First-principles data

formula	symmetry	case	functional	remark	result
amorphous Ta₂O₅ film surface with an areal OH density of 4.7/nm²	-	reaction O-H* + HfCl4 → O-HfCl3* + HCl at a full inhibitor layer of butanethiol (bound by BuSH + OH* → C4H9S* + H2O; 3.1 per nm²), 1.27 nm² supercell	HSE06-D3(BJ)//r²SCAN+rVV10	not checked against measurements; one patch of a glass that a learned potential made; the slab has a lower form	net reaction energy with reactants and products at infinite separation -0.86 eV
wurtzite-type Al₀.₇₅Sc₀.₂₅N doped with beryllium on 8.33% of the cation sites and oxygen on 8.33% of the anion sites	-	0 GPa, Al₃₂Sc₁₂Be₄N₄₄O₄ quasirandom supercell, single configuration	r²SCAN+rVV10	-	volume per cation site 22.18 Å³; c/a 1.539; average internal parameter u 0.3886
ordered Ga₀.₁₂₅Al₀.₈₇₅N	Cm, no. 8	antimony incorporated on the aluminum sublattice (Sb_Al), ordered alloy, Wyckoff position 4b, coordinated by 4 N at an average distance of 1.89 Å	r²SCAN with HSE06 band edges	an unsure finite-size correction; the host's gap may be too narrow	double donor level (+1/+2) above E_v 3.04 eV; double donor level (+1/+2) below E_c 2.19 eV
W (tungsten)	-	titanium–vacancy complex (Ti_W–V_W), lowest-energy structure on the migration pathway	RPBE	a rival form or path lies close; the same calculation in PBEsol missed its lab check	algebraically smallest eigenvalue of P_ij, the elastic dipole tensor (positive if the crystal expands) -10.4 eV; P_2, elastic dipole tensor eigenvalue with P_1 ≤ P_2 ≤ P_3 (positive for expansion) -10.3 eV; largest principal value of the elastic dipole tensor (positive for lattice expansion) -10.1 eV
low-density amorphous InGaZnO₄ (5.53 g/cm³)	-	O atom (bonded to 2 In and 1 Zn; 3.32 Å from the defect) at an O vacancy holding one H (charge -1; as H on metal; the missing O was bonded to 4 In; nearest metals In at 1.9 Å, In at 2.0 Å, In at 2.5 Å, In at 2.7 Å and Ga at 3.6 Å)	HSE06 on r²SCAN geometries	such values missed their lab check; a learned potential made the glass; metals trap two of the electrons, and in HSE06 such forms are almost never as stable as charge +1; includes a lasting rearrangement of the glass	C_Q(¹⁷O) 4.88 MHz
the aqueous equilibrium [Ag(H2O)5]⁺ ⇌ [Ag(OH)(H2O)] + 3 H2O + H⁺	-	-	DLPNO-CCSD(T)/CBS//B3LYP-D4 plus ωB97M-V/SMD solvation with no outer waters and a literature proton hydration energy	the same calculation in ωB97M-V/SMD missed its lab check; the method's mean absolute error on like measurements is 4.4 log units; a structure keeps a stray imaginary mode	−log K_a at 25 °C 7.4
hydroxylated wurtzite ZnO(0001) (5.6 bridging OH/nm²)	-	band of the symmetric Mo-O stretch of O bonded to Mo and Zn (mixed with the skeletal bend at Zn bonded to four O; one mode per cell) at the reacting site after the step O-H* + MoO2Cl2 → O-MoO2Cl* + HCl, cell area 1.1 nm²	r²SCAN+rVV10	the slab has an unscreened polarization field; the product may have lower forms	d_avg of the bonds involved in the stretching mode 1.784 Å; Cartesian IFC between the bonded atoms in the bond direction 31.2 eV/Å²; share of the assigned vibration in the band 73 %
isolated Pt atom adsorbed on the clean α-Al₂O₃(0001) surface	-	-	DFT-PBEsol	the same calculation in r2SCAN+rVV10 missed its lab check on barriers	adatom migration barrier for hopping in the most favourable direction 0.608 eV
hydrogenated a-SiC containing 42 atom % H (Si₄₀C₄₄H₆₀ supercell)	-	reaction Si-CH3 + NH3 → Si-NH2 + CH4 of one molecule with one Si-CH3 bond, at one 1.89 Å bond picked as typical, with the attacked Si bonded to 4 C, and the leaving C to 3 H and 1 Si at angles of 104°, 109° and 122° to the bond, with the molecule beside it, before it reacts	r²SCAN+rVV10	the glass is a bond-switching model	d(Si–C) between the attacked and leaving atoms 1.89 Å; Si(attacked)–N(molecule) distance 5.10 Å; interatomic distance between the reacting molecule's N and the migrating H 1.02 Å; distance between the leaving C and the transferred H 3.65 Å
Hf in place of one Ir atom 3.8 Å below the Ir(100) surface	-	-	rev-vdW-DF2	this method missed its lab check on pure metals; the real surface reconstructs, unlike this one	E_sub (Hf replacing Ir, solid Hf and Ir as references) -2.24 eV
Pb-doped polar orthorhombic Hf₀.₅Zr₀.₅O₂ (Pca2₁) with Pb on 9.38% of cation sites and charge-compensating vacancies on 4.69% of O sites	-	zero stress, single Zr₁₅Hf₁₄Pb₃O₆₁ SQS cell, homogeneous polarization switching with polar and spacer layers interchanged	DFT-PBEsol	not checked against measurements	transition-state energy for polarization switching, relative to the initial polar state 48.6 meV per formula unit; ΔE between final and initial polarization states, E_final − E_initial, with dopants kept on their original sites 44.7 meV per formula unit; spontaneous polarization P_s (half the switched charge along c) 41.3 μC/cm2
TiO₂:Al,Li (rutile, 2 Al_Ti + 2 Li_i in 8 f.u.)	-	energetically preferred among sampled configurations, mechanically free, C2 structure	r²SCAN+rVV10	not checked against measurements	relative contribution of O orbitals to the VB edge 0.98; fraction of Ti character at the bottom of the conduction band 0.87; fraction of O character at the bottom of the conduction band 0.11
CsCl-type nickel monoaluminide	-	tungsten incorporated on the aluminum sublattice (W_Al)	DFT-PBEsol	not checked against measurements	principal value of the isotropic elastic dipole tensor, P (positive = expansive) 5.0 eV
GaEt3 adsorbed on Si(100)-(2×1), with one NH2 and one H on each dimer, and every NH2 on the same side of the row	-	molecular adsorption, coverage 0.85 nm⁻²	RPBE-D3//r²SCAN+rVV10	not checked against measurements	electronic adsorption energy ΔE_ads, exothermic negative -0.96 eV
the aqueous oxidation of the Si-H bond of Si(OSiH3)2(SiH3)-H (a cluster model of silicon's native oxide) by HO2⁻	-	3 further explicit waters, etchant at 1 mol/L, multistep oxidation	r²SCAN-D4/SMD//B3LYP-D4	this method missed its lab check	Gibbs free energy barrier at 25 °C (largest rise from the reactants or any preceding minimum) 26.4 kJ/mol; log10 of the Eyring rate constant per bond (s⁻¹) at 25 °C and 1 M etchant 8.2
D022 niobium trialuminide	-	crystal structure from r2SCAN	r²SCAN with spin–orbit coupling	-	average Fermi velocity 3.88 ×10⁵ m/s